DFT results

1. amorphous InGaZnO4 of low density (5.24 g/cm³), O atom (neighbours Ga at 1.77 Å (which has 4 O), Zn at 1.96 Å (4 O), Zn at 1.99 Å (4 O); 3.01 Å from the defect) at an O vacancy holding one H (charge -1; as H on metal; the missing O was bonded to 2 Ga and 1 Zn; nearest metals Ga at 1.8 Å, Zn at 2.0 Å, Ga at 2.8 Å, Zn at 3.1 Å and Zn at 3.6 Å): r²SCAN (remark: not checked against measurements; a learned potential made the glass; it may ionize in a larger cell; metals trap two of the electrons, and in HSE06 such forms are almost never as stable as charge +1; without the cell's charged background, about 0.2 eV higher per unit of positive charge; with the core hole its sign may differ) initial-state O 1s binding-energy shift (relative to its element's mean in the defect-free film) -0.04 eV, initial-state O 1s binding-energy shift (relative to the same atom without the defect) 0.20 eV
2. amorphous In-Ga-Zn oxide (In:Ga:Zn = 2:2:1), O atom (bonded to 1 In, 1 Ga and 2 Zn; 3.88 Å from the defect) at interstitial H (charge +1; as a hydroxyl; nearest metals In at 2.5 Å, In at 2.7 Å, In at 2.7 Å, In at 2.7 Å and Zn at 2.7 Å): r²SCAN (remark: not checked against measurements; a learned potential made the glass; includes a lasting rearrangement of the glass; without the cell's charged background, about 0.2 eV higher per unit of positive charge; with the core hole its sign may differ) initial-state O 1s binding-energy shift (relative to its element's mean in the defect-free film) 0.39 eV, initial-state O 1s binding-energy shift (relative to the same atom without the defect) 0.07 eV